Computed values

Compound  Space group  Case  Theory  Remark  Total magnetic moment per cell [μB]  Maximum spin magnetic moment on a single atom [μB]
orthorhombic ordered AlP0.25As0.75  Pmn21  Ti substituting for Al (site 3 of 4), 1 of 16 replaced  DFT-PBEsol  -  1  0.709
zinc aluminate spinel  -  Ir substituting for Zn, 1 of 8 replaced  HLE16  -  3  2.275
corundum-type indium(III) oxide  -  Au substituting for In, 1 of 12 replaced  TASK  -  2  0.907
monoclinic Br5 Li2 Mn1  Cm  Co substituting for Mn, 1 of 4 replaced  r2SCAN+rVV10  -  2  3.852
monoclinic Ga1 O3 Y1  C2/c  N substituting for O (site 1 of 3), 1 of 24 replaced  DFT-r2SCAN  -  1  0.654
tetragonal Cs2 H4 Mg1  I4/mmm  neutral vacancy on the H sublattice (6-fold site), 63-atom host supercell  vdW-DF2  doubtful: a missing or small moment may come from starting with too little spin, or none  0.000  0.000
LiNbO3-type ZnGeO3  R3c  Rh substituting for Ge, 12.5% Rh  DFT-r2SCAN  -  1  0.544
wurtzite-derived Mg2PN3  -  Mn substituting for P, 1 of 6 replaced  SCAN  -  2  1.767
monoclinic lithium hydrogen selenide  Cc  As substituting for Se, 1 of 24 replaced  DFT (LDA)  -  1  0.292
monoclinic C8 Si7 Ti1  Cm  P substituting for C (site 6 of 8), 1 of 16 replaced  AM05  doubtful: the moment doesn't fit the electron count, so bands are partly filled on this k-mesh  0.834  0.314
orthorhombic Ce1 Cs1 Cu1 S3  Cmcm  Pr substituting for Ce, 1 of 6 replaced  DFT-PBEsol  -  1  1.384
Rb2PdBr4Cl2  I4/mmm  neutral Cl vacancy, 36-atom cell  TASK  -  1  0.525